When TeO3 in R-3c (-1% biaxial strain in the (0001) plane) is calculated with LDA, the energy relative to the unstrained structure is 1.078 meV/atom and the avg. in-plane stress (+ = tension) is -1.513 GPa. We ran PBEsol on wurtzite CdS (-0.5% uniaxial strain along [1-100]) and found that its energy relative to the unstrained structure is 0.131 meV/atom and its uniaxial stress σ (positive in tension) is -0.246 GPa. When rhombohedral ZrSrN2 in R-3m, #166 (+2.4% biaxial strain in the (0001) plane) is calculated with PBEsol, the energy relative to the unstrained structure is 18.01 meV/atom and the avg. in-plane stress (+ = tension) is 8.224 GPa. We ran PET-OMAD-S (machine-learned potential) on ZnCd4S2Se3 in R3m (+2% biaxial strain in the (0001) plane, other dimensions held) and found that its energy relative to the unstrained structure is 7.532 meV/atom and its avg. in-plane stress (+ = tension) is 2.250 GPa. We ran HSE12s on rhombohedral ordered Ba0.5Sr0.5F in R-3m, #166 (+3% biaxial strain in the (0001) plane, other dimensions held) and found that its energy relative to the unstrained structure is 12.45 meV/atom and its avg. in-plane stress (+ = tension) is 2.175 GPa. We ran r2SCAN on wurtsalt ZrZnN2 (+3% biaxial strain in the (0001) plane, other dimensions held) and found that its energy relative to the unstrained structure is 32.02 meV/atom and its avg. in-plane stress (+ = tension) is 13.14 GPa. When rhombohedral Zn3Cd4S6Se in R3m, #160 (+0.5% biaxial strain in the (0001) plane) is calculated with SevenNet-l3i5 (machine-learned potential), the energy relative to the unstrained structure is 0.344 meV/atom and the avg. in-plane stress (+ = tension) is 0.457 GPa. When Ga2NAs in P-4m2 (+4.5% shear strain between [110] and [001]) is calculated with PET-OMat-S (machine-learned potential), the energy relative to the unstrained structure is 6.601 meV/atom and the τ is 2.609 GPa. When cubic ordered In0.75Al0.25N in P-43m, #215 (-1% biaxial strain in the (001) plane) is calculated with GFN1-xTB (tight binding), the energy relative to the unstrained structure is 1.054 meV/atom and the avg. in-plane stress (+ = tension) is -1.067 GPa. When tetragonal Fe2Sr2OS2Cl2 in I4/mmm, #139 (-1% uniaxial strain along [001]) is calculated with MACE-MPA-0 (machine-learned potential), the energy relative to the unstrained structure is 0.441 meV/atom and the uniaxial stress σ (positive in tension) is -0.657 GPa. We ran r2SCAN on orthorhombic CsPSSe2 in Immm, #71 (-0.8% uniaxial strain along [100]) and found that its energy relative to the unstrained structure is 0.183 meV/atom and its uniaxial stress σ (positive in tension) is -0.219 GPa. When monoclinic Ga4SrO7 in C2/c, #15 (+1.5% uniaxial strain along [010], other dimensions held) is calculated with r2SCAN, the energy relative to the unstrained structure is 1.601 meV/atom and the uniaxial stress σ (positive in tension) is 2.401 GPa.